Q: What does LC-ωPBE-D3(BJ)/SMD//B3LYP-D4 give for the cleavage of the Ge–Ge bond in the Ge cluster model GeH$_{2}$(GeH$_{3}$)-GeH$_{3}$ by aqueous HF$_{2}$⁻ (4 further explicit waters, etchant at 1 mol/L, direct path with no adduct) (remark: this method missed its lab check; the change with temperature is unreliable; rough, as its top isn't a saddle; ωB97M-V's barriers for Ge and SiGe are far above those from measured etch rates)?
A: The decadic logarithm of the Eyring–Polanyi rate per bond in s⁻¹ at 80 °C with etchant at 1 mol dm⁻³ is -12.3.

Task: estimate the PBE0-D3(BJ)/SMD//B3LYP-D4 result for anionic HF$_{2}$⁻ etching of the In-O bond of the In(OH)$_{2}$(H$_{2}$O)-OGa(OH)$_{2}$(H$_{2}$O) cluster (model of an In, Ga, Zn or Sn oxide, e.g. IGZO or ITO) in water (3 further explicit waters, etchant at 1 mol/L, a path on which the metal first binds the new group) (remark: this method missed its lab check; the metal has fewer neighbors than in many solids, so may react far more easily than its film; the metal may hold too few waters; ωB97M-V's barriers on metals are below measured ones; forms with a further bridge, which can be much lower, were left out).
Answer: decadic logarithm of the Eyring–Polanyi rate per bond in s⁻¹ at 25 °C with etchant at 1 mol dm⁻³ 6.0

Q: What does PBE0-D3(BJ)/SMD//B3LYP-D4 give for Si-N bond breaking by H2O (aqueous, Si3N4 cluster model SiF$_{3}$-NHSiH$_{3}$) (2 further explicit waters, in pure water, associative path) (remark: this method missed its lab check; the change with temperature is unreliable; ωB97M-V's Si-N barriers are far below those from measured etch rates)?
A: The lg(k/s⁻¹) per bond from Eyring theory in pure H2O at 80 °C is 4.3 and the lg(k/s⁻¹) per bond from Eyring theory in pure H2O at 160 °C is 4.3.

Task: estimate the DLPNO-CCSD(T)/CBS//B3LYP-D4 plus ωB97M-V/SMD solvation result for the oxidation of SiH(SiH$_{3}$)F-SiH$_{3}$ (a cluster analogue of silicon) at its Si-Si linkage by H$_{2}$O$_{2}$ plus HF in aqueous media (3 further explicit waters, etchant at 1 mol/L, its parts already together, multistep oxidation) (remark: this method missed its lab check; the change with temperature is unreliable).
Answer: log10 k (Eyring, per bond, k in s⁻¹, 80 °C, 1 M preassociated etchant) -1.6

Q: What does PBE0-D3(BJ)/SMD//B3LYP-D4 give for Sc–O bond cleavage in ScCl$_{2}$(H$_{2}$O)-OSc(OH)$_{2}$(H$_{2}$O) (a cluster model of Sc$_{2}$O$_{3}$) by H$_{3}$PO$_{4}$ in aqueous solution (3 further explicit waters, etchant at 1 mol/L, a path on which the metal first binds the new group) (remark: this method missed its lab check; the change with temperature is unreliable; the metal has fewer neighbors than in many solids, so may react far more easily than its film; the metal may hold too few waters; ωB97M-V's barriers on metals are below measured ones; forms with a further bridge, which can be much lower, were left out)?
A: The decadic logarithm of the Eyring–Polanyi rate per bond in s⁻¹ at 80 °C with etchant at 1 mol dm⁻³ is 6.9 and the decadic logarithm of the Eyring–Polanyi rate per bond in s⁻¹ at 160 °C with etchant at 1 mol dm⁻³ is 7.8.

Q: What does DLPNO-CCSD(T)/CBS//B3LYP-D4 plus ωB97M-V/SMD solvation give for HF$_{2}$⁻-mediated Si–N bond breaking in the Si(OH)$_{3}$-NHSiH$_{3}$ cluster model of silicon nitride in water (2 further explicit waters, etchant at 1 mol/L, associative path) (remark: this method missed its lab check; the change with temperature is unreliable; ωB97M-V's Si-N barriers are far below those from measured etch rates)?
A: The decadic logarithm of the Eyring–Polanyi rate per bond in s⁻¹ at 80 °C with etchant at 1 mol dm⁻³ is 2.3.

Task: estimate the ωB97M-V/C-PCM//B3LYP-D4 result for the aqueous cleavage of the B-O bond of B(OH)F-OSi(OH)3 (a cluster model of borosilicate glass) by water (helped by H3PO4) (3 further explicit waters, etchant at 1 mol/L, associative path) (remark: this method missed its lab check; the change with temperature is unreliable; rough, as its top isn't a saddle).
Answer: decadic logarithm of the Eyring–Polanyi rate per bond in s⁻¹ at 80 °C with etchant at 1 mol dm⁻³ 4.1 and decadic logarithm of the Eyring–Polanyi rate per bond in s⁻¹ at 160 °C with etchant at 1 mol dm⁻³ 3.5

Task: estimate the LC-ωPBE-D3(BJ)/SMD//B3LYP-D4 result for the aqueous cleavage of the Zr-O bond of Zr(OH)3-OZr(OH)3 (a cluster model of ZrO2) by OH⁻ (1 further explicit water, etchant at 1 mol/L, hydrolysis) (remark: this method missed its lab check; the change with temperature is unreliable; the metal has fewer neighbors than in many solids, so may react far more easily than its film; the metal may hold too few waters; with so few waters the barrier may be far off; ωB97M-V's barriers on metals are below measured ones; forms with a further bridge, which can be much lower, were left out).
Answer: decadic logarithm of the Eyring–Polanyi rate per bond in s⁻¹ at 80 °C with etchant at 1 mol dm⁻³ 4.4